## RbGdTe2 (space group R-3m)
LDA+U+SOC results
electron effective mass: 0.43 m_0

## monoclinic Co6Ag (space group C2/m), in the Co6Cu lattice
GGA-PBEsol results
net magnetization: 1.36 μB per atom

## cubic AgBaCoH6 (space group F-43m)
GGA-PBEsol results
remark: without LO-TO splitting
highest phonon wavenumber at q = 0 (without LO–TO splitting): 1819 cm^-1

## trigonal Sr2ZnO3 (space group P-3m1)
SevenNet-l3i5 (machine-learned potential) results
lowest ω_opt(Γ) (< 0 if imaginary): -33.06 cm^-1